First-principles data

r2SCAN+rVV10 gives a C₂₈H₂₈Br₂Cd₂N₄O₁₀(101) slab (P1̄) (outermost layer O, subsurface H, from the bulk band edges) an electron affinity of 3.16 eV.